interstitial H in amorphous In-Zn-O with an In/Zn atomic ratio of 5/1, 174-atom sample no. 7 | DD-PBE0 + transition-state theory with r2SCAN prefactors (remark: a learned potential made the glass; the activation energy is too high, to judge by measurements) | log10 of the diffusivity's Arrhenius prefactor in cm²/s (charge +1, 100 to 400 °C): -1.9
interstitial H in amorphous In-Zn oxide (In:Zn = 1:2), 156-atom sample no. 6 | r2SCAN + transition-state theory (remark: a learned potential made the glass; the activation energy is too high, to judge by measurements) | log10 of the diffusivity's Arrhenius prefactor in cm²/s (charge +1, 100 to 400 °C): -0.7
interstitial H in amorphous Ga-Zn-O with an Ga/Zn atomic ratio of 2/1, 168-atom sample no. 8 | DD-PBE0 + transition-state theory with r2SCAN prefactors (remark: a learned potential made the glass; the activation energy is too high, to judge by measurements) | log10 of the diffusivity's Arrhenius prefactor in cm²/s (charge +1, 100 to 400 °C): -1.2
an O vacancy in amorphous In-Ga-Zn oxide (In:Ga:Zn = 2:1:1), 171-atom sample no. 3 | HSE06 + transition-state theory with r2SCAN prefactors (remark: a learned potential made the glass; not checked against measurements) | log10 of the diffusivity's Arrhenius prefactor in cm²/s (charge +2, 100 to 400 °C): -0.2
H interstitial in amorphous In-Ga-Zn-O (In:Ga:Zn = 2:1:2), 161-atom sample no. 2 | HSE06 (relaxed in HSE06) + transition-state theory with r2SCAN prefactors (remark: a learned potential made the glass; the activation energy is too high, to judge by measurements) | log10 of the diffusivity's Arrhenius prefactor in cm²/s (charge +1, 100 to 400 °C): -0.6
hydrogen interstitial (H_i) in amorphous Ga2O3, 180-atom sample no. 5 | HSE06 (relaxed in HSE06) + transition-state theory with r2SCAN prefactors (remark: a learned potential made the glass; the activation energy is too high, to judge by measurements) | log10 of the diffusivity's Arrhenius prefactor in cm²/s (charge +1, 100 to 400 °C): -1.5
an O vacancy in amorphous In-Ga-Zn oxide (In:Ga:Zn = 3:1:1), 168-atom sample no. 2 | DD-PBE0 + transition-state theory with r2SCAN prefactors (remark: a learned potential made the glass; not checked against measurements) | log10 of the diffusivity's Arrhenius prefactor in cm²/s (charge +2, 100 to 400 °C): -1.7
interstitial H in amorphous In-Ga-Zn oxide (In:Ga:Zn = 10:1:1), 177-atom sample no. 6 | HSE06 (relaxed in HSE06) + transition-state theory with r2SCAN prefactors (remark: a learned potential made the glass; the activation energy is too high, to judge by measurements) | log10 of the diffusivity's Arrhenius prefactor in cm²/s (charge +1, 100 to 400 °C): -1.4
H interstitial in amorphous In-Ga-Zn-O (In:Ga:Zn = 1:2:1), 171-atom sample no. 5 | r2SCAN + transition-state theory (remark: a learned potential made the glass; the activation energy is too high, to judge by measurements) | log10 of the diffusivity's Arrhenius prefactor in cm²/s (charge +1, 100 to 400 °C): -1.7
H interstitial in amorphous In-Ga-Zn-O (In:Ga:Zn = 1:3:6), 154-atom sample no. 7 | DD-PBE0 + transition-state theory with r2SCAN prefactors (remark: a learned potential made the glass; the activation energy is too high, to judge by measurements) | log10 of the diffusivity's Arrhenius prefactor in cm²/s (charge +1, 100 to 400 °C): -1.2
O vacancy in amorphous In–Zn–O with a cation ratio In:Zn of 1:5, 150-atom sample no. 3 | HSE06 (relaxed in HSE06) + transition-state theory with r2SCAN prefactors (remark: a learned potential made the glass; not checked against measurements; corrected for the glass's own relaxation; a lower path may be missing) | log10 of the diffusivity's Arrhenius prefactor in cm²/s (charge +2, 100 to 400 °C): -1.3